Task: estimate the binary-encounter-Bethe (BEB) theory on G0W0 levels//ωB97X-D3(BJ) result for gaseous Ti(CF3)4 (name: tetrakis(trifluoromethyl)titanium) (remark: not checked against measurements).
Answer: total electron ionization (EI) cross-section maximum 23.0 Å² and E(σ_max) for electron-impact ionization 116 eV

Q: What does binary-encounter-Bethe (BEB) theory on G0W0 levels//ωB97X-D3(BJ) give for gaseous Ni(iPr-amd) (name: (N,N'-diisopropylacetamidinato)nickel) (remark: not checked against measurements)?
A: The total electron ionization (EI) cross-section maximum is 32.9 Å² and the E(σ_max) for electron-impact ionization is 78 eV.

Task: estimate the binary-encounter-Bethe (BEB) theory on Hartree-Fock orbitals with an ωB97M-V threshold result for gaseous SnCl2(PMe3) (name: dichloro(trimethylphosphine)tin) (remark: this method missed its lab check).
Answer: total electron ionization (EI) cross-section maximum 22.3 Å²

Task: estimate the binary-encounter-Bethe (BEB) theory on Hartree-Fock orbitals with an ωB97M-V threshold result for gaseous BH(CO) (name: carbonylhydridoboron) (remark: this method missed its lab check).
Answer: total electron ionization (EI) cross-section maximum 5.01 Å²

Q: What does binary-encounter-Bethe (BEB) theory on Hartree-Fock orbitals with an ωB97M-V threshold give for gaseous SeH(NHtBu) (name: (tert-butylamido)hydridoselenium) (remark: this method missed its lab check)?
A: The total electron ionization (EI) cross-section maximum is 17.0 Å².

Task: estimate the binary-encounter-Bethe (BEB) theory on G0W0 levels//ωB97X-D3(BJ) result for gaseous ScEt3 (name: triethylscandium) (remark: not checked against measurements).
Answer: total electron ionization (EI) cross-section maximum 23.8 Å² and E(σ_max) for electron-impact ionization 69 eV

Q: What does binary-encounter-Bethe (BEB) theory on G0W0 levels//ωB97X-D3(BJ) give for gaseous AsO2F (name: fluorodioxoarsenic) (remark: this method missed its lab check)?
A: The total electron ionization (EI) cross-section maximum is 6.94 Å².

Q: What does binary-encounter-Bethe (BEB) theory on Hartree-Fock orbitals with an ωB97M-V threshold give for gaseous Cu(acac)(py) (name: (acetylacetonato)(pyridine)copper) (remark: not checked against measurements; its ionization threshold is unsure)?
A: The total electron ionization (EI) cross-section maximum is 28.4 Å² and the E(σ_max) for electron-impact ionization is 88 eV.

Q: What does binary-encounter-Bethe (BEB) theory on G0W0 levels//ωB97X-D3(BJ) give for gaseous Ir(EtCp)(CO)2 (name: dicarbonyl(ethylcyclopentadienyl)iridium) (remark: not checked against measurements)?
A: The total electron ionization (EI) cross-section maximum is 30.2 Å² and the E(σ_max) for electron-impact ionization is 76 eV.

Q: What does binary-encounter-Bethe (BEB) theory on Hartree-Fock orbitals with an ωB97M-V threshold give for gaseous AsOBr3 (name: tribromooxoarsenic) (remark: this method missed its lab check)?
A: The total electron ionization (EI) cross-section maximum is 15.2 Å².

Task: estimate the binary-encounter-Bethe (BEB) theory on G0W0 levels//ωB97X-D3(BJ) result for gaseous ReBr5 (name: rhenium pentabromide) (remark: not checked against measurements).
Answer: total electron ionization (EI) cross-section maximum 27.3 Å² and E(σ_max) for electron-impact ionization 61 eV

Q: What does binary-encounter-Bethe (BEB) theory on G0W0 levels//ωB97X-D3(BJ) give for gaseous TaOI (name: iodooxotantalum) (remark: not checked against measurements; a ground state's spin is unsure)?
A: The total electron ionization (EI) cross-section maximum is 12.4 Å² and the E(σ_max) for electron-impact ionization is 62 eV.

Q: What does binary-encounter-Bethe (BEB) theory on Hartree-Fock orbitals with an ωB97M-V threshold give for gaseous Ge(NMe2)2 (name: bis(dimethylamido)germanium) (remark: this method missed its lab check)?
A: The total electron ionization (EI) cross-section maximum is 19.1 Å².

Task: estimate the binary-encounter-Bethe (BEB) theory on Hartree-Fock orbitals with an ωB97M-V threshold result for gaseous Si(OH)(OtBu)3 (name: tris(tert-butoxy)(hydroxy)silane) (remark: this method missed its lab check).
Answer: total electron ionization (EI) cross-section maximum 38.8 Å²

Task: estimate the binary-encounter-Bethe (BEB) theory on Hartree-Fock orbitals with an ωB97M-V threshold result for gaseous SiH2(NCMe) (name: (acetonitrile)dihydridosilicon) (remark: this method missed its lab check).
Answer: total electron ionization (EI) cross-section maximum 11.0 Å²

Q: What does binary-encounter-Bethe (BEB) theory on G0W0 levels//ωB97X-D3(BJ) give for gaseous Y(EtCp) (name: (ethylcyclopentadienyl)yttrium) (remark: not checked against measurements; a ground state's spin is unsure)?
A: The total electron ionization (EI) cross-section maximum is 24.5 Å² and the E(σ_max) for electron-impact ionization is 62 eV.